Li$_2$Mn$_2$Tl$_{13}$O$_3$ (lithium manganese thallium oxide) (C2/m, monoclinic) | r2SCAN | cell volume per atom 22.8 Å3/atom
N2S3O (P21) | r2SCAN+D4 | E$_{form}$ 0.12 eV per atom